geikielite (MgTiO3) [R-3] by r²SCAN → elongation of the Wulff shape 1, Wulff shape flatness 1.29, fraction of the Wulff shape covered by the predominant {hkl} family 36 %, weighted surface energy of the Wulff shape 1.273 J/m², formation energy ΔE_f for a 5 nm crystallite -3.136 eV/atom, particle sphericity from the Wulff construction 0.93
Fe₂O₆W [#60] by HSE06 → calculated energy band gap 3.03 eV
Ag₄Lu [#87] by r²SCAN → density ρ 10.82 g/cm3, energy relative to the most stable decomposition products -15 meV/atom, cohesive energy of the solid 3.36 eV/atom, total DOS at the Fermi energy 0.32 per eV per atom
anti-CdI2-type CW₂ by r²SCAN → density ρ 16.82 g/cm3, energy relative to the most stable decomposition products 184 meV/atom, cohesive energy of the solid 7.78 eV/atom, total DOS at the Fermi energy 0.45 per eV per atom; vs expt.: density 17.2 g/cm³ (Mo2C type, pycnometer); CW2 (hexagonal): cohesive energy 8.44 eV per atom (atomization energy from thermochemical data at 298 K)
Co₆Fe [#148], elements: metals by r²SCAN → formation energy E_f of the most favorable swap defect between two different elements -0.05 eV
GeHfTa [#139] by r²SCAN → E_f -0.63 eV/atom
LaPr₃(111) [#139] by r²SCAN → γ_surf 0.87 J/m²
Ti4WC5 [R-3m] by r²SCAN → elastic shear modulus 214 GPa, modulus of elasticity 514 GPa
Cu4FeGe2S7 [C2] by r²SCAN → compression modulus 83 GPa
Ce₃HgO(310) [#221] by r²SCAN+rVV10 → γ_surf 1.22 J/m²
AuIn₂Sr(010) [#63] by r²SCAN → electron work function 2.77 eV
alpha-B [#166] by r²SCAN+rVV10 → compression modulus 217 GPa; vs expt.: B (phase not stated): bulk modulus 178 GPa (isothermal)
MoO₃Y(121) [#62] by r²SCAN → r2SCAN energy change on adsorption of H₂O without dissociation -1.42 eV
O₈Pb₅Te(100) [#14] by r²SCAN → r2SCAN energy change on adsorption of H₂ without dissociation -0.08 eV
CSi₃Ti₅(101̄0) [#193] by r²SCAN → γ_surf 2.14 J/m²
BaCdS₂ [#62] by r²SCAN, harmonic → min ω_opt(Γ) (r2SCAN, < 0 if imaginary) 20 cm^-1, highest Γ-point phonon frequency without LO-TO splitting (r2SCAN) 327 cm^-1, lowest r2SCAN phonon frequency at zone-boundary points q = G/2 (negative if imaginary) 14 cm^-1, softest unstable phonon frequency calculated with the r2SCAN functional (negative, or 0 if there is none) 0 cm^-1, highest phonon frequency calculated with r2SCAN 329 cm^-1, average phonon frequency (r2SCAN) 146 cm^-1